FeNbO4 (Cmmm, #65) was studied in MACE-MPA-0 (machine-learned potential) (remark: not the ground state), where its bulk modulus equals 197 GPa.
Within SevenNet-0+D3(BJ) (machine-learned potential), Ba3Sr3PbSnO2 (P-4m2, #115) is found to have a bulk modulus of 43 GPa.